At the HSE06 level, an I-42d MgSiAs2(110)/I-42d AgAlS2(110) junction (remark: not checked against measurements) shows a ΔE_v (MgSiAs2 relative to AgAlS2) of 1.25 eV and a ΔE_c (MgSiAs2 relative to AgAlS2) of -0.19 eV.
According to r2SCAN, a largely disordered HfOs electrode on amorphous Al2O3 (remark: a learned potential made the glass; this method failed its lab check) has an effective work function (EWF) of 3.928 eV.
According to r2SCAN+rVV10, P6/mmm YSi2(10-10) on an I4/mmm Bi2O2Se(103) substrate (remark: this method failed a lab check: work of separation) has a work of separation W_sep of 1.21 J/m2.
According to r2SCAN+rVV10 with HSE06 band edges, Cmc2_1 K2S3(100) with a P2_13 PdGa(100) overlayer (remark: this method failed a lab check: a barrier's change between two metals on one substrate) has a Schottky barrier to the conduction band of 1.12 eV and a Schottky barrier to the valence band of 1.24 eV.
At the r2SCAN+rVV10 level, V(110) on BaO(001) (rock salt structure) (remark: this method failed a lab check: a work of adhesion's change between two substrates) shows a work of separation W_sep of 1.50 J/m2, a W_ad (capped at 2γ_metal) of 1.50 J/m2 and a wetting angle θ of 119 deg.
According to r2SCAN+rVV10, Pnma NiSi(001) on a Pn-3m Cu2O(110) substrate (remark: this method failed a lab check: work of separation) has a work of separation W_sep of 2.22 J/m2.
According to r2SCAN, the AlSb(110)–Lu3Si5 interface has an interface energy per unit area of 0.57 J/m2.
At the r2SCAN+rVV10 level, Im-3m Mo(100) on a Pnma Sr3GeO(010) substrate shows a shortest interatomic distance across the interface of 1.94 Å and an interfacial dipole shift of 1.65 eV.